rutile O₂Sn, Si_{Sn} center, charge +1, spin 1/2, about C2v symmetry, nucleus: Sn with 6 O at 2.06 to 2.09 Å, 4.87 Å from the atom with the most spin, mean of 4 alike
functional: r2SCAN on HSE06 geometries
remark: the isotropic part lacks core polarization
a_iso(¹¹⁹Sn): 16.6 MHz
anisotropic ¹¹⁹Sn hyperfine coupling constant b (A∥ = a + 2b): -0.44 MHz

wurtzite GaN (P63mc), Sn on Ga's site next to a vacancy of Ga, charge -1, spin 1/2, about C1 symmetry, nucleus: Sn with 4 N at 1.96 to 2.11 Å, part of the defect, 4.63 Å from the atom with the most spin
functional: PBEsol on HSE06 geometries
remark: the isotropic part lacks core polarization
a_iso(¹¹⁹Sn): 6.89 MHz
anisotropic ¹¹⁹Sn hyperfine coupling constant b (A∥ = a + 2b): -0.30 MHz

OZn, Sn_{Zn}–v_{Zn} center, charge +2, spin 1, about Cs symmetry, nucleus: Sn with 5 O at 1.93 to 2.33 Å, part of the defect, 4.42 Å from the atom with the most spin
functional: DD-PBE0 on HSE06 geometries
remark: the isotropic part lacks core polarization
a_iso(¹¹⁹Sn): 6.40 MHz
anisotropic ¹¹⁹Sn hyperfine coupling constant b (A∥ = a + 2b): -0.21 MHz

α-quartz O₂Si (P3₂21), C_{O}–Sn_{Si} center, charge -1, spin 1/2, about C1 symmetry, nucleus: Sn with 3 O at 1.96 Å and 1 C at 2.02 Å, part of the defect, 2.02 Å from the atom with the most spin
functional: r2SCAN on HSE06 geometries
remark: the isotropic part lacks core polarization
a_iso(¹¹⁹Sn): 688 MHz
anisotropic ¹¹⁹Sn hyperfine coupling constant b (A∥ = a + 2b): -34.7 MHz

Si, Sn_{Si}–Siᵢ center, charge +1, spin 1/2, about Cs symmetry, nucleus: Sn with 5 Si at 2.52 to 2.68 Å, part of the defect, 2.68 Å from the atom with the most spin
functional: r2SCAN on HSE06 geometries
remark: this charge is never the stable one; rough, as it's sensitive to the k-mesh; the isotropic part lacks core polarization
a_iso(¹¹⁹Sn): -14.8 MHz
anisotropic ¹¹⁹Sn hyperfine coupling constant b (A∥ = a + 2b): -4.28 MHz

GaInO₄Zn (P2/m), N_{O}–Sn_{Ga} center, Ga and Zn ordered in rows, charge +1, spin 1/2, on the O site with 2 Ga and 2 Zn at a mean 2.03 Å, about C1 symmetry, nucleus: Sn with 4 O at 1.96 to 2.14 Å and 1 N at 2.03 Å, part of the defect, 2.03 Å from the atom with the most spin
functional: HSE06 hybrid DFT
remark: the isotropic part lacks core polarization
a_iso(¹¹⁹Sn): 397 MHz
anisotropic ¹¹⁹Sn hyperfine coupling constant b (A∥ = a + 2b): 10.7 MHz